* MgSc2Zn (Fm-3m), (110) surface, 9.7 Å film: r2SCAN DOS near E<sub>F</sub> (about ±0.2 eV) 0.956 states/eV per atom
* TiTa<sub>2</sub>Ge<sub>6</sub>, film, in (001) orientation,, film thickness ca. 14 Å, {0001} surface in the underlying hexagonal setting: PBEsol DOS near E<sub>F</sub> (about ±0.2 eV) 0.695 states/eV per atom
* TaRhP (010) (Pnma), film thickness 3.7 Å: PBEsol DOS near E<sub>F</sub> (about ±0.2 eV) 0.705 states/eV per atom
* SrNi<sub>2</sub>In<sub>2</sub> (110) (C2/m), film thickness 11.4 Å: LDA DOS near E<sub>F</sub> (about ±0.2 eV) 0.715 states/eV per atom
* ZrNbAlC (11-20) (P-6m2), film thickness 4.8 Å: PBEsol DOS near E<sub>F</sub> (about ±0.2 eV) 0.646 states/eV per atom
* NiBi (nickel bismuthide) (Cmcm), (100) surface plane, film thickness 7.4 Å: HSE03+SOC DOS near E<sub>F</sub> (about ±0.2 eV) 0.560 states/eV per atom
* U<sub>2</sub>Ir<sub>2</sub>In (100) (P4/mbm), film thickness 11.4 Å: PBEsol DOS near E<sub>F</sub> (about ±0.2 eV) 2.129 states/eV per atom, spin polarization ratio near the Fermi energy 58.25 %
* Au<sub>3</sub>GeSb (010) (P-1), film thickness 18.7 Å: r2SCAN (remark: doubtful) DOS near E<sub>F</sub> (about ±0.2 eV) 0.373 states/eV per atom
* HfCu<sub>4</sub>Zn<sub>4</sub> (110) (I4/mmm), film thickness 11.9 Å: HSE06 DOS near E<sub>F</sub> (about ±0.2 eV) 0.358 states/eV per atom
* Nb (niobium), film, in (001) orientation,, ~14 Å thick, outermost Nb replaced by Ti: HSE12 DOS near E<sub>F</sub> (about ±0.2 eV) 0.572 states/eV per atom, spin polarization ratio near the Fermi energy 0.78 %, maximum atom-resolved spin moment 1.417 μB
* Mg2B (C2/m): LDA DOS near E<sub>F</sub> (about ±0.2 eV) 0.316 states/eV per atom
* Cr4Ru, (100) film, about 10 Å thick ({210} on the underlying cubic axes): r2SCAN DOS near E<sub>F</sub> (about ±0.2 eV) 0.935 states/eV per atom
* Au<sub>3</sub>AgSn<sub>3</sub> (10-11) (R-3), film thickness 12.9 Å: HISS DOS near E<sub>F</sub> (about ±0.2 eV) 0.360 states/eV per atom
* Co<sub>3</sub>Pt<sub>4</sub>Ni (I4/mmm): EV93 DOS near E<sub>F</sub> (about ±0.2 eV) 1.082 states/eV per atom, spin polarization ratio near the Fermi energy -65.33 %, maximum atom-resolved spin moment 2.009 μB
* Ba<sub>2</sub>Pt<sub>4</sub>InSn (10-10) (P-3m1), film thickness 4.0 Å: HSE06 DOS near E<sub>F</sub> (about ±0.2 eV) 0.464 states/eV per atom
* TiMo<sub>2</sub> (0001) (P-3m1), film thickness 8.3 Å: HSE06 DOS near E<sub>F</sub> (about ±0.2 eV) 0.770 states/eV per atom